First-principles data

MnNi₅ (C2/m)
functional: r2SCAN meta-GGA
K0: 186 GPa

K₂Nb₃Se₆ (Amm2)
functional: r2SCAN meta-GGA
formation energy: -1.2 eV per atom